Computed values

GGA-PBEsol gives structurally amorphous W54Si36N10 (rapidly cooled from the liquid state) (remark: a learned potential made the glass) a minimum N–N nearest-neighbour separation of 2.58 angstrom, a N–Si distance of closest approach of 1.71 angstrom, a N–W distance of closest approach of 1.95 angstrom, a minimum Si–Si nearest-neighbour separation of 2.32 angstrom, a Si–W distance of closest approach of 2.37 angstrom and a minimum W–W nearest-neighbour separation of 2.48 angstrom.
GGA-PBEsol gives randomly distributed N interstitials in Al1 Ru1 (Pm-3m) (c = 6.1/100 per lattice site) a d_min(N–N) of 3.08 angstrom, a closest N···Al contact of 1.76 angstrom, a closest N···Ru contact of 2.04 angstrom, a d_min(Al–Al) of 2.47 angstrom, a closest Al···Ru contact of 2.39 angstrom and a d_min(Ru–Ru) of 2.88 angstrom.
GGA-PBEsol gives randomly distributed N interstitials in Ru (P6_3/mmc) (c = 12.0/100 per lattice site) a d_min(N–N) of 2.56 angstrom, a closest N···Ru contact of 1.92 angstrom and a d_min(Ru–Ru) of 2.48 angstrom.
GGA-PBEsol predicts that structurally amorphous Cu80N20 (rapidly cooled from the liquid state) (remark: some light atoms bonded to each other; partly a metal with trapped N2 molecules; its elements have begun to separate, so it may depend on the cell's size; not fully relaxed; a learned potential made the glass) has a minimum N–N nearest-neighbour separation of 1.12 angstrom, a N–Cu distance of closest approach of 1.80 angstrom and a minimum Cu–Cu nearest-neighbour separation of 2.30 angstrom.